Within r2SCAN, Ba₃Ga₂Ge₂ (#12) is found to have a closest Ga–Ge contact distance of 2.56 angstrom, a closest Ba–Ge contact distance of 3.36 angstrom and a closest Ba–Ga contact distance of 3.42 angstrom.
Within r²SCAN shifted to the HSE06 gap, orthorhombic perovskite BaPbO₃ is found to have a n (E ∥ a, λ = 589 nm) of 2.31, a refractive index along the b axis at 589 nm of 2.35 and a refractive index nc at 589 nm of 2.38.
Within r2SCAN, Sc₅HfAl₄ (#123) is found to have an ε2^inter(3 eV) of 15 and an ε2^inter(5 eV) of 6.0.
Within r2SCAN, AuP₂O₆ (#15) is found to have a valence-band separation Ev1 − Ev2 within the VBM spin channel of 1.22 eV.
HfCo6Al5 (Cmmm) was studied in r2SCAN, where its closest Co–Al contact distance equals 2.47 angstrom and its closest Hf–Co contact distance equals 2.55 angstrom.
NdGaGe₂O₇ (#14) was studied in r2SCAN, where its principal EFG component Vzz at the Ga site equals -4.80 ×10²¹ V/m², its ηQ(Ga) equals 0.96, its Ga quadrupolar coupling constant CQ (absolute value) equals 19.8 MHz and its position of the highest-frequency peak in the gallium NQR spectrum equals 11.3 MHz.
CsAg3SeS (P3m1) was studied in r²SCAN+rVV10, where its elastic modulus c11 equals 39.9 GPa, its elastic modulus c12 equals 14.2 GPa, its elastic modulus c13 equals 13.2 GPa, its elastic modulus c33 equals 10.8 GPa, its elastic modulus c44 equals 15.0 GPa and its elastic modulus c14 equals 8.5 GPa.
Gd2ReO5 (P4/n) was studied in r2SCAN, where its elastic shear modulus equals 67.2 GPa, its elastic modulus (E) equals 175 GPa, its Poisson ratio equals 0.30, its density ρ equals 9.18 g/cm^3, its bulk modulus −V(∂P/∂V) equals 142 GPa and its universal anisotropy factor AU equals 0.11.